Simulation summary

The (11-20) surface of CdMgSTe (space group P3m1) (6.5 Å film) was studied in PBEsol, where its average nearest-neighbour interatomic distance equals 2.506 Å, its slab thickness d between the centres of the outermost atoms equals 4.970 Å and its smallest interatomic separation equals 2.368 Å.